DFT results

The point defect Al_{Mo}[0] (next to 12 Al) in orthorhombic WMo3Cu2Al10 (Cmmm, No. 65) (supercell size: 32 atoms) was studied in r2SCAN+SOC, where its N(E) within ~0.4 eV of E_F equals 0.252 states/eV per atom.

Within DFT-PBEsol, the (110) facet of monoclinic Ti8Ir2Ga (C2/m, No. 12) (12.3 Å thin film) is found to have a surface energy γ of 2.19 J/m^2.

The point defect Pt_{Fe} in hexagonal CaFe6Ge6 (P6/mmm, No. 191) (substitution level 1/18) was studied in DFT-r2SCAN (remark: doubtful: it includes the strain energy of another functional's geometry), where its ΔE_sub equals -0.96 eV.

The point defect Al_{Hg} in hexagonal Rb6HgS4 (P63mc, No. 186) (substitution level 1/4) was studied in DFT-PBEsol (remark: doubtful: the moment doesn't fit the electron count, so bands are partly filled on this k-mesh), where its net spin magnetization integrated over the cell equals 0.556 Bohr magnetons and its maximum local spin moment equals 0.012 Bohr magnetons.